## GaEt3 adsorbed on bare RuAl(110), coverage 1.00 per nm², intact
rev-vdW-DF2 results
remark: partly dissociated, with a bond stretched by over 18%; at best metastable, as a reacted form is lower in r2SCAN+rVV10
shortest bond from adsorbate Ga to surface Ru: 2.56 Å